According to HSE, GaAgSi3H2Br2Cl (No. 2) (remark: or more) has a hole mass in HSE06, in the heaviest direction of 50 mₑ.